* IrAl (Pm-3m), Al vacancy: PBEsol + dilute-defect thermodynamics (remark: the same calculation in r2SCAN missed its lab check on diffusion in compounds; pairs of vacancies form at almost no cost in this crystal) effective (Arrhenius) formation energy at 300 °C (stoichiometric crystal) 0.12 eV, effective (Arrhenius) formation energy at 300 °C (0.2 at.% excess Al) 0.23 eV, effective (Arrhenius) formation energy at 300 °C (0.2 at.% excess Ir) 0.01 eV
* tantalum trialuminide (Al$_{3}$Ta) (I4/mmm, #139), vacant Ta site (Va$_{Ta}$), D0_22 structure: r²SCAN + dilute-defect thermodynamics (remark: this method missed its lab check on diffusion in compounds) effective (Arrhenius) formation energy at 300 °C (stoichiometric crystal) 1.41 eV, effective (Arrhenius) formation energy at 300 °C (0.2 at.% excess Al) 0.00 eV, effective (Arrhenius) formation energy at 300 °C (0.2 at.% excess Ta) 2.47 eV
* zirconium trialuminide (Al$_{3}$Zr) (I4/mmm, #139), vacant Al site (Va$_{Al}$), D023, mult. 4, site sym. 4mm: PBEsol + dilute-defect thermodynamics (remark: the same calculation in r2SCAN missed its lab check on diffusion in compounds) effective (Arrhenius) formation energy at 300 °C (stoichiometric crystal) 1.62 eV, effective (Arrhenius) formation energy at 300 °C (0.2 at.% excess Al) 2.09 eV, effective (Arrhenius) formation energy at 300 °C (0.2 at.% excess Zr) 1.23 eV
* Mo$_{3}$Al (Pm$\bar{3}$n, #223), interstitial Al (Al$_{i}$), Al-Mo dumbbell on the Mo site, approximately along ⟨011⟩: r²SCAN + dilute-defect thermodynamics (remark: not checked against measurements) effective (Arrhenius) formation energy at 300 °C (stoichiometric crystal) 7.15 eV, effective (Arrhenius) formation energy at 300 °C (0.2 at.% excess Al) 6.13 eV, effective (Arrhenius) formation energy at 300 °C (0.2 at.% excess Mo) 8.17 eV
* Al$_{3}$Y (P6$_{3}$/mmc, #194), Al antisite on the Y site (Al$_{Y}$): PBEsol + dilute-defect thermodynamics (remark: not checked against measurements) effective (Arrhenius) formation energy at 300 °C (stoichiometric crystal) 1.60 eV, effective (Arrhenius) formation energy at 300 °C (0.2 at.% excess Al) 0.00 eV, effective (Arrhenius) formation energy at 300 °C (0.2 at.% excess Y) 4.10 eV
* scandium trialuminide (Al$_{3}$Sc) (Pm$\bar{3}$m, #221), vacant Sc site (Va$_{Sc}$): r²SCAN + dilute-defect thermodynamics (remark: this method missed its lab check on diffusion in compounds) effective (Arrhenius) formation energy at 300 °C (stoichiometric crystal) 1.27 eV, effective (Arrhenius) formation energy at 300 °C (0.2 at.% excess Al) -0.01 eV, effective (Arrhenius) formation energy at 300 °C (0.2 at.% excess Sc) 2.59 eV
* dizirconium silicide (Zr$_{2}$Si) (I4/mcm, #140), vacant Si site (Va$_{Si}$): r²SCAN + dilute-defect thermodynamics (remark: this method missed its lab check on diffusion in compounds; uses lower magnetic states in which it wasn't relaxed) effective (Arrhenius) formation energy at 300 °C (stoichiometric crystal) 2.51 eV, effective (Arrhenius) formation energy at 300 °C (0.2 at.% excess Si) 4.19 eV, effective (Arrhenius) formation energy at 300 °C (0.2 at.% excess Zr) 0.20 eV
* cobalt monosilicide (CoSi) (P2$_{1}$3, #198), vacant Co site (Va$_{Co}$): RPBE + dilute-defect thermodynamics (remark: the same calculation in r2SCAN missed its lab check on diffusion in compounds) effective (Arrhenius) formation energy at 300 °C (stoichiometric crystal) 1.14 eV, effective (Arrhenius) formation energy at 300 °C (0.2 at.% excess Co) 1.71 eV, effective (Arrhenius) formation energy at 300 °C (0.2 at.% excess Si) 0.00 eV